CCSD(T)//ωB97X-D3(BJ) run on the gas-phase dissociation Ru(MeCp)(NH2) → Ru(NH2) + MeCp (remark: not checked against measurements; some of this molecule's thresholds have a large triples correction) finished: energy required to break the bond at T = 0 K = 4.92 eV
ωB97M-V//ωB97X-D3(BJ) run on the gas-phase dissociation MgCp2(NH3) → MgCp(NH3) + Cp (remark: not checked against measurements) finished: energy required to break the bond at T = 0 K = 3.51 eV
CCSD(T)//ωB97X-D3(BJ) run on gas-phase dissociation Sn(vinyl)3 → Sn(vinyl)2 + C2H3 (remark: not checked against measurements) finished: energy required to break the bond at T = 0 K = 1.87 eV